Within VASP (PBEsol), GaN containing 10^17 Mg atoms/cm³, grown at 1150 °C and anion richness 0.8 (0 = anion-poor, 1 = anion-rich) is found to have an acceptor level of 0.218 eV.
Within r2SCAN meta-GGA, Si: silicon with 3 B and 1 Ga added, and 3 Si removed, in charge state −1, structure ed2cf4 is found to have an energy from the start of -1.07 eV.